Fe5Ni in R-3m, (11-20) slab, 7.8 Å film
functional: GGA-PBE
surface energy per unit area: 0.81 J/m2

Ga4AlAs4Sb in Cm, (010) slab, 8.1 Å film
functional: GGA-PBEsol
surface energy per unit area: 0.67 J/m2